Simulation summary

crystal  symmetry  system  experiment  functional  remark  result
SrAlSi  P4/nmm  on the lattice of CaAlSi  -  DFT-PBEsol  -  ρλ along the c-axis 20.68 10⁻¹⁶ Ω m²
Nb2Al  I4/mmm, no. 139  -  -  HSEsol+SOC  -  atomic volume 17.0 Å3/atom
YNiAl  P-62m  -  -  rev-vdW-DF2  -  atomic volume 17.9 Å3/atom
SnSe  P63mc, no. 186  -  SnSe (SOL-B): formation enthalpy = -22.6 kcal/mol (298 K)  DFT (LDA)  doubtful: it includes the strain energy of another functional's geometry  formation enthalpy -0.35 eV per atom
AgAlSe2  P42/m, no. 84  -  -  DFT-PBEsol  without LO-TO splitting  highest phonon wavenumber at q = 0 (without LO–TO splitting) 427 1/cm
CrLi8  I4/mmm, no. 139  -  -  DFT-PBEsol  -  formation enthalpy 0.21 eV per atom
MgHgZn2Te4  Cm  -  -  AM05  -  atomic volume 31.2 Å3/atom
Hf3Fe2Ni  P4/mmm  -  -  DFT-r2SCAN  -  lowest optical-branch frequency at the BZ center (negative for an imaginary mode) 68.53 1/cm